Computed values

formula  case  functional  remark  ¹⁷O quadrupole coupling constant (C_Q) [MHz]  η (EFG)
amorphous Ga-Zn oxide (Ga:Zn = 5:1)  O atom (bonded to 3 Ga at 1.84 to 2.02 Å), defect-free, quenched sample 4  r²SCAN  such values missed their lab check; a learned potential made the glass  -4.80  0.77